Formula	Space group	System	Theory	Remark	Result	expt.
ordered Mg₀.₅Cd₀.₅S₀.₇₅Se₀.₂₅	P3m1	-	GW (G0W0@HSE06)	-	calculated largest spacing between adjacent energy levels near the Fermi level 2.808 eV; calculated E_gap (HOMO-LUMO) 2.808 eV	-
(112̄0) Au1 C2 Si1 V4 surface	P6̄m2	7.3 Å film	DFT-PBEsol	-	specific surface energy 2.90 J/m^2	-
ordered Hf₀.₅Ti₀.₅PtSe₄	-	Al_Pt (site 1 of 2) in a sheet, 1 in 4	AM05	-	work function 5.48 eV	-
(101) Au2 Nb1 Zn3 surface	P4/mmm	11.1 Å film	r²SCAN+SOC	-	work function 4.69 eV	-
(010) Al1 Ba1 Cu2 surface	Pmmn	10.4 Å film	vdW-DF2	-	calculated bandgap 0.00 eV	-
(001) Sn1 Zr2 surface	Pnma	18.2 Å film	DFT-r2SCAN	-	specific surface energy 1.76 J/m^2	-
(112̄0) Sc3 Zr1 surface	P6̄m2	9.8 Å film	DFT (LDA)	-	work function 3.24 eV	-
C2 N1 Zr3	P3̄m1	-	DFT-HSE06	-	calculated bandgap 0.00 eV	-
Cr1 Cu2 Se4	I4̄2m	sheet, 2 layers	rVV10	-	electron affinity (EA) 4.92 eV	-
(110) Au2 Nb3 surface	I4/mmm	7.2 Å film	DFT-HSE06	-	DOS near E_F (about ±0.2 eV) 0.539 states/eV per atom	-
Mo4 S6 Se4 Ta1	Cm	P_Se (site 2 of 4), 1 in 8	HSE06+D3(BJ)	-	DOS near E_F (about ±0.4 eV) 0.192 states/eV per atom	-
ordered W₀.₅Mo₀.₅S₀.₅Se₁.₅	P2/m	sheet, 2 layers	HISS	doubtful	hole eff. mass (directional harmonic avg.) 1.368 m_0	-
Al1 Hf2 Zr3	Amm2	-	DFT-PBEsol	-	cell volume per atom 21.0 Å3/atom	-
(101) Ba1 Ir2 Sn2 surface	I4/mmm	12.5 Å film	DFT-r2SCAN	-	work function 3.80 eV	-
α-As	-	sheet, 1 layer	rVV10	-	cleavage energy E_cl 0.46 J/m^2	-
TaPd	P4/mmm	(110) surface, 11.8 Å film	DFT-HSE06	-	calculated bandgap 0.00 eV	-
In3 O2 Sr7	P2/m	Fe_In (next to 2 In and 10 Sr), 1 in 6	DFT-HSE06	-	substitution energy 2.28 eV	-
(110) Al4 Sc1 Y3 surface	P4/mmm	9.9 Å film	DFT-r2SCAN	-	DOS near E_F (about ±0.2 eV) 0.539 states/eV per atom	-
Al1 Mg1 Rh2	Fm3̄m	Oᵢ⁰, 32-atom cell, from the pure elements	MS-PBEl	doubtful: it includes the strain energy of another functional's geometry	E_form 0.56 eV	-
I6 Pd1 Rb2	I4/m	Va_I⁰ (5-fold site), 36-atom cell	HSE03	-	net spin magnetisation per cell 1 μ_B; max. atomic spin moment m_s 0.336 μ_B	-
Ti1 Zn1 Zr4	Cmmm	Va_Zr⁰ (site 1 of 2), 36-atom cell	r²SCAN+rVV10	-	DOS near E_F (about ±0.4 eV) 1.216 states/eV per atom	-
(010) Hf2 N3 Y2 surface	C2/m	5.0 Å film	DFT-PBEsol	-	work function 3.05 eV	-
Co3 Hf2 Si4	P2₁/c	Co_Hf⁰, 36-atom cell	DFT-PBEsol	-	DOS near E_F (about ±0.4 eV) 0.522 states/eV per atom; spin polarisation of the electronic states near the Fermi level -2.13 %; net spin magnetisation per cell 1.027 μ_B; max. atomic spin moment m_s 0.759 μ_B	-
MgHfPtPd	F-43m	neutral Hf-on-Pt antisite, 32-atom cell, from the pure elements	DFT-r2SCAN	-	E_form 4.00 eV	-
(110) Mo4 Rh1 V5 surface	P4/mmm	8.6 Å film	HSE12s	-	work function 4.66 eV	-
Bi2 O12 S3	C2/c	Sb_Bi, 1 in 4	DFT-r2SCAN	doubtful: the cell isn't fully relaxed	substitution energy 0.85 eV	-
GaAlN2	Pna21	(010) surface, 12.6 Å film	DFT-r2SCAN	-	ionisation energy 6.07 eV	-
Ge1 W3	Pm3̄n	Va_W⁰, 32-atom cell, W-rich	DFT-r2SCAN	-	E_form 1.04 eV	-
Cr1 Fe1 Ta2	Fm3̄m	Cu_Fe, 1 in 8	DFT-HSE06	-	DOS near E_F (about ±0.4 eV) 0.249 states/eV per atom	-
NiAuCu2Zn4	R-3m	-	DFT-r2SCAN	-	a-axis lattice constant 4.178 Å; unit-cell edge length c 20.80 Å	-
tetragonal Ru₂Ge₃	-	-	GLLB-SC	-	calculated bandgap 0.25 eV	band gap 0.34 eV (tetragonal high-temperature phase, high-temperature phase, gap derived from resistivity, resistivity vs temperature)
Hg2 Ni1 O6 Te1	R3̄	Va_O⁰, 40-atom cell	DFT-r2SCAN	not the ground state	net spin magnetisation per cell 8 μ_B; max. atomic spin moment m_s 1.704 μ_B	-